Computed values

CdGeNP [P3m1, no. 156] / PET-OMat-S (machine-learned potential) (remark: without LO-TO splitting) / highest zone-center phonon: 685 cm-1
CdMgNF [P3m1, no. 156], under an applied pressure of 6 GPa / MACE-MPA-0 (machine-learned potential) (remark: without LO-TO splitting) / highest zone-center phonon: 560 cm-1
ordered Sn0.5Ge0.5 [F-43m, no. 216], +3% (001) biaxial strain / PBEsol (remark: without LO-TO splitting) / highest zone-center phonon: 220 cm-1
CdLi3 [Fm-3m, no. 225] / PBE+D3(BJ) (remark: without LO-TO splitting) / highest zone-center phonon: 377 cm-1
CaGeCO [R3m, no. 160] / SevenNet-0 (machine-learned potential) (remark: doubtful: it relaxed to a cell whose proportions differ from the given one's by over 8%; without LO-TO splitting) / highest zone-center phonon: 723 cm-1
indium monosulfide, sheet, uniaxially strained in-plane by +1.5%, normal to a shortest lattice vector, remaining dimensions unchanged / PET-OMAD-S (machine-learned potential) (remark: without LO-TO splitting) / highest zone-center phonon: 283 cm-1
titanium nitride, +1% (110) biaxial strain / GFN1-xTB (tight binding) (remark: without LO-TO splitting) / highest zone-center phonon: 284 cm-1
LaScAl2N4 [R-3m] / PET-OMat-S (machine-learned potential) (remark: without LO-TO splitting) / highest zone-center phonon: 618 cm-1